Crystal & Space group & System & experiment & Method & Result \\
\hline
cadmium(II) telluride (CdTe) & - & (110) face, film thickness 6.9 Å & CdTe (zinc blende, F-43m): electron affinity 4.28 eV (300 K) & HSE06@PBE & EA 3.43 eV \\
YSc4N5 & C2/m & - & - & PET-OMat-S+D3(BJ) (machine-learned potential) & lowest optical phonon frequency at Γ (imaginary shown as negative) 181.6 cm-1 \\
Ta2ZrC3 & P-3m1 & (10-10) face, film thickness 5.5 Å & - & GGA-PBEsol & mean nearest-neighbour (NN) spacing 2.039 Å; slab thickness d between the centres of the outermost atoms 4.310 Å; minimum atomic pair distance r_min 1.986 Å \\
Sc4BaSi3 & P4/mmm & neutral vacant Sc site, 32-atom host supercell & - & r2SCAN meta-GGA & mean outward displacement of first-shell atoms from the defect site -0.064 Å; displacement d_max of the most displaced host atom 0.251 Å \\
GaInSc2O6 & R3 & - & - & GGA-PBEsol & average electron effective mass 0.46 m₀ \\
aluminium (Al) & - & (311) surface slab, approximately 11 Å thick, with Ag on the outermost Al sites & - & GGA-PBEsol & mean nearest-neighbour (NN) spacing 2.712 Å; out-of-plane distance between the outermost atoms 9.169 Å; distance from a substituted site to the nearest host atom in the film 2.680 Å \\
delta′-dititanium nitride & I41/amd & substitutional C on the N site, x_C = 10% & - & DFT-LDA & average DOS within approximately ±0.4 eV of the Fermi level 0.491 states/eV per atom \\
Al2NP & R3m & (11-20) surface, 7.0 Å film & - & GGA-PBE & EA 3.94 eV \\
BaSrNF & R3m & (11-20) surface, 7.7 Å film & - & GGA-PBE & ionisation energy 1.98 eV \\
Ta2ZrHfSe8 & - & two-dimensional (2D) nanosheet & - & PET-OMat-S (machine-learned potential) & ΔEf -1.05 eV/atom \\
Ca4PAsI2 & C2/m & (010) face, film thickness 4.4 Å & - & GGA-PBE & surface energy σ 0.54 J/m2 \\
nickel (Ni) & - & (0001) surface slab, ~8 Å thick & - & GGA-PBE & vacuum work function 5.13 eV \\